Simulation summary

| Compound | Space group | System | Method | Remark | Result |
|---|---|---|---|---|---|
| GaAl5As6 | P-4m2 | Ge substituting for Ga, 1 in 4 | RS-DDH | doubtful | total spin magnetic moment of the cell 0.500 μ_B; largest single-site spin moment (m_max) 0.083 μ_B |
| orthorhombic WMoC | No. 29 | - | GGA-PBEsol | - | electronic density of states near the Fermi level (within about 0.4 eV) 0.521 states/eV per atom |
| tetragonal Cu2ZnGeTe4 | No. 82 | Ir(Cu) defect (site 2 of 2), site fraction 1/8 | DFT-LDA | doubtful: it includes the strain energy of another functional's geometry | substitution energy 1.38 eV |
| orthorhombic IrRh3(110) surface | No. 47 | 6.6 Å thick film | r²SCAN | - | average nearest-neighbor distance ⟨dNN⟩ 2.633 Å; z_max − z_min of the slab's atomic positions 4.319 Å; minimum atomic pair distance r_min 2.612 Å |
| HfTiP | P31m | Mn substituting for Hf, 1 in 9 | GGA-PBEsol | - | electronic density of states near the Fermi level (within about 0.4 eV) 0.752 states/eV per atom; degree of spin polarisation around EF 0.55 %; total spin magnetic moment of the cell 3.695 μ_B; largest single-site spin moment (m_max) 3.190 μ_B |
| tetragonal LaPdMnGe2 | No. 119 | - | SevenNet-l3i5 (machine-learned potential) | - | bulk modulus 81 GPa |
| hexagonal SrHOI(11-20) surface | No. 186 | 6.3 Å thick film | r²SCAN | - | calculated direct band gap 4.462 eV |
| Sb6S2Te7 | C2/m | - | GGA-PBEsol | doubtful: the gap is so narrow that the bands may be inverted | hole effective mass (harmonic mean over directions) 0.569 mₑ |